pyrochlore La$_2$Ir$_2$O$_7$, fluorine substitutional on oxygen (next to 4 La), 1 in 28 | HSE06 | average DOS within approximately ±0.4 eV of the Fermi level: 0.273 states/eV per atom
monoclinic Si$_2$S$_3$O (space group C2) | AM05 (remark: doubtful: it includes the strain energy of another functional's geometry) | SiS$_2$–SiO$_2$ mixing energy (I$\bar{4}$2d endmembers as reference): 67.12 meV atom⁻¹
monoclinic CrPt$_4$Cu$_3$ (space group C2/m), nickel substitutional on copper (next to 4 Cr and 8 Pt), 1 in 12 | HSE06 (remark: doubtful: it includes the strain energy of another functional's geometry) | ΔE$_{sub}$: -0.28 eV
cubic AgBC$_4$N$_4$ (space group P$\bar{4}$3m), platinum substitutional on silver, 1 in 4 | HSEsol (remark: doubtful) | calculated width of the largest electronic gap close to E$_F$: 2.834 eV
triclinic Ru$_6$Co$_8$CuAg (space group P1) | r²SCAN | average DOS within approximately ±0.4 eV of the Fermi level: 0.963 states/eV per atom | electron spin polarization in an energy window around E$_F$: -25.10 % | largest on-site spin moment: 1.941 μ_B
monoclinic Zr$_4$Ta$_2$SiC$_4$ (space group C2/m) | MACE-MPA-0 (machine-learned potential) | compression modulus: 187 GPa
rhombohedral IrRh (space group R$\bar{3}$m) | r²SCAN | average DOS within approximately ±0.4 eV of the Fermi level: 1.109 states/eV per atom
(0 1 0) monoclinic IrSbP surface (space group P2$_1$/c), 9.3 Å film | TPSS | work function φ: 4.80 eV
rhombohedral LiAlPb$_2$O$_6$ (space group R3), neutral lead vacancy (site 1 of 2), 40-atom cell, from the pure elements | SevenNet-l3i5+D3(BJ) (machine-learned potential) | energy of formation: 8.06 eV
FeSi-type PdAl, sodium substitutional on palladium, 1 in 16 | LDA (remark: doubtful: it includes the strain energy of another functional's geometry) | ΔE$_{sub}$: 2.88 eV
tetragonal Ca$_2$Pd$_3$NiAs$_4$ (space group P$\bar{4}$m2), neutral antisite nickel on the arsenic sublattice (site 2 of 3), 30-atom cell, from the pure elements | PBEsol | energy of formation: 0.83 eV
(0 1 0) monoclinic SrYCuS$_3$ surface (space group P2$_1$/m), 7.7 Å film | HISS | calculated lowest direct bandgap: 3.209 eV
FrMnBr3 (space group P63/mmc) | MS0 (remark: not the ground state) | calculated width of the largest electronic gap close to E$_F$: 2.349 eV | calculated E$_{LUMO}$ − E$_{HOMO}$: 2.349 eV
rhombohedral CoCu (space group R$\bar{3}$m) | r²SCAN | magnetic moment: 0.88 μB/atom
orthorhombic Co$_5$Pt$_6$Ni (space group Immm), neutral platinum vacancy (next to 7 Co, 1 Ni and 4 Pt), 36-atom cell | r²SCAN | average outward displacement of the defect's nearest neighbors: -0.061 Å | greatest distance moved by any host atom: 0.086 Å
MgHfIr2 (space group P4/mmm) | PET-MAD-S 1.6 (machine-learned potential) | G$_{Hill}$: 69.48 GPa | polycrystalline Young's modulus (Hill): 182.5 GPa | c$_{11}$: 228.5 GPa | c$_{12}$: 186.8 GPa | c$_{13}$: 95.35 GPa | c$_{33}$: 259.1 GPa
monoclinic Ti$_{10}$ZnSb$_5$ (space group C2), neutral antisite titanium on the antimony sublattice (next to 10 Ti), 32-atom cell, from the pure elements | PBEsol | energy of formation: 2.04 eV
monoclinic Ti$_3$Si$_5$C$_8$ (space group Pm), phosphorus substitutional on carbon (site 3 of 8), 1 in 16 | PBEsol (remark: doubtful) | M$_{tot}$ per cell: 0.257 μ_B | largest on-site spin moment: 0.029 μ_B
trigonal NbMn$_8$Ru$_3$ (space group P3m1), neutral ruthenium vacancy (next to 12 Mn, 3 Nb and 1 Ru), 36-atom cell, from the pure elements | PET-OMat-S (machine-learned potential) | energy of formation: 3.46 eV
monoclinic Sc$_3$AlSe$_4$Te$_2$ (space group C2) | rVV10 (remark: doubtful) | electron band mass: 0.41 m₀
trigonal Ca$_3$Mg$_6$SbP$_2$As$_3$ (space group P31m) | PBEsol | formation enthalpy: -0.91 eV/atom
(1 0 0) tetragonal RbAgI$_2$ surface (space group I$\bar{4}$m2), 9.0 Å film | PBEsol | conduction band minimum below the vacuum level: 2.94 eV
Al2PAs (space group Pca21), (100) surface, 3.4 Å film | mTASK | conduction band minimum below the vacuum level: 2.78 eV
(1 1 1) cubic CrIr$_3$ surface (space group Pm$\bar{3}$m), 6.5 Å film | r²SCAN (remark: doubtful) | work function φ: 5.05 eV